one-shot HSE06 on r²SCAN+rVV10 orbitals and geometries gives a Pca2_1 Hf0.5Zr0.5O2 (010) slab in vacuum (6 cation layers) (polar axis c, Hf and Zr in alternate planes, 2×1 cell, bare, doped with 1 Sr for Hf and 1 O vacancy per 53 Å² cell, dopants in the outermost cation layer) (remark: the same calculation in r2SCAN+rVV10 missed its lab check; includes a lasting rearrangement of the host with the dopants in the middle; includes a rearrangement of a face with the dopants in the middle) a Sr dopant segregation energy from the center of the film (negative favors segregation) of -1.092 eV per Sr.
r²SCAN with semicore states predicts that a Zn atom (bonded to 4 O at 1.90 to 1.98 Å) in amorphous indium zinc oxide with an atomic In:Zn ratio of 1:3 (pristine structure from quench run 7) (remark: such values missed their lab check; a learned potential made the glass) has an electric quadrupole interaction constant C_Q(⁶⁷Zn) of -14.7 MHz.
rev-vdW-DF2 gives an ordered monolayer of the carboxylic acid C12H24O2 (R-COOH → RCOO* + ½ H2, R = undecyl) on (111) face of bare rhodium (remark: not checked against measurements; a small difference, which magnifies errors) a ΔE_rxn per additional molecule for a coverage change from 4.02 to 4.60 nm⁻² (exothermic if negative) of -1.6 eV and a ΔE_rxn per additional molecule for a coverage change from 4.60 to 5.36 nm⁻² (exothermic if negative) of -1.5 eV.
DFT (PBEsol) predicts that the band of the Si-H stretch of SiH bonded to three Si (one mode per cell) at the reacting site after the step N-H* + Hf(NEtMe)4 → N-Hf(NEtMe)3* + HNEtMe on Si(100)-(2×1) surface made up of H–Si–Si–NH2 dimers with all NH2 groups on one side of the row (in-plane cell area of 1.2 nm²) (remark: the product may have lower forms) has an average interatomic distance in the bonds that stretch of 1.508 Å.
PBEsol on rescaled r²SCAN geometries predicts that Ar trapped at a vacancy of Ti in Ti2N (P42/mnm) (Ar next to 4 N and 5 Ti, including the vacancy's formation, Ar taken from Ar gas, removed Ti referred to the pure element) (remark: not checked against measurements) has an energy of solution ΔE_sol (ZPE not included) of 8.08 eV and a ZPE-corrected solution energy (ZPE from r2SCAN) of 8.12 eV.
rev-vdW-DF2 predicts that an ordered monolayer of the alcohol C12H26O (R-OH → RO* + H*, R = dodecyl, H* on a surface anion) on bare rutile TiO2(110) (5.23 molecules per nm², 2 per cell) (remark: this kind of calculation missed its lab check; sensitive to the slab's thickness; such changes were mostly too negative; not every molecule is bonded to the surface; protons moved, so the layer isn't quite the equation's product) has a ΔWF upon coating (vacuum-level offset, band bending not included) of -1.67 eV.
optB88-vdW//rev-vdW-DF2 predicts that CH3CHI adsorbed on Ru(0001) already carrying 2.9 CH2CHCH2 adsorbates per square nanometre (in-plane cell area 1.02 nm²) (remark: the same calculation in rev-vdW-DF2 missed its lab check on clean surfaces; an adsorbed state may be short-lived) has an E_f [CH4(g)/HI(g)/H2(g) reference] of 0.97 eV and a ΔΔE_ads vs. clean surface (positive = weaker binding) of -1.03 eV.
HSE06 on r²SCAN geometries predicts that a Zn atom (neighbours O at 1.86, 1.86 and 1.87 Å; nearest metal Zn at 2.93 Å; 2.38 Å from the defect) at an O vacancy (charge +2; the missing O was bonded to 1 Ga and 2 Zn; nearest metals Zn at 2.4 Å, Zn at 2.5 Å, Ga at 3.0 Å, Zn at 3.1 Å and Ga at 3.3 Å) in a-InGaZnO (In:Ga:Zn = 1:1:2) (remark: such values missed their lab check; a learned potential made the glass) has an electric quadrupole interaction constant C_Q(⁶⁷Zn) of 61.9 MHz and an electric field gradient asymmetry parameter of 0.07.